{"compound": "O vacancy near the interface of amorphous SiO2 on monolayer MoS2", "system": "d = 4.1 Å from interface 1 into a-SiO2, local coordination 2 × Si", "method": "HISS", "remark": "one site in one model; a metastable level in HSE06; includes a wider rearrangement of the stack; the same calculation in HSE06 missed its lab check", "Et − EV (+2/+1, ML MoS2) [eV]": 1.02}
{"compound": "O vacancy with 2 N in place of 2 O beside it near the interface of amorphous HfO2 on monolayer MoS2", "system": "1.1 angstroms inside the HfO2 (amorphous) from interface 1", "method": "HSE06+D3(BJ)", "remark": "one site in one model; a metastable level; includes a wider rearrangement of the stack; this method missed its lab check", "Et − EV (+1/0, ML MoS2) [eV]": 0.90}
{"compound": "an O vacancy with added N near the interface of amorphous Al2O3 on monolayer MoS2", "system": "1.5 Å into the amorphous Al2O3 from interface 1", "method": "HSE06+D3(BJ)", "remark": "one site in one model; includes a wider rearrangement of the stack; its depth differs with its charge; this method missed its lab check", "Et − EV (+1/0, ML MoS2) [eV]": 1.22}